Calculated properties

| crystal | space group | theory | MLIP-relaxed volume [Å^3/atom] | MLIP formation energy (MLIP-relaxed structures) [eV/atom] | MLIP energy above competing phases (MLIP-relaxed structures) [meV atom⁻¹] |
|---|---|---|---|---|---|
| Cr2SiOSe4 | P-1, #2 | the learned potential PET-OMATPES, at its own relaxed structure and not DFT's | 18.84 | -0.980 | 259 |
| GaSi3 | P-1, #2 | the learned potential PET-MAD, at its own relaxed structure and not DFT's | 19.78 | 0.041 | 41 |
| ordered BaSn0.5Ge0.5O3 | P-1, #2 | the learned potential PET-MAD, at its own relaxed structure and not DFT's | 17.54 | -2.411 | 85 |
| ScWP2 | F-43m | the learned potential PET-MAD, at its own relaxed structure and not DFT's | 16.27 | -0.917 | 138 |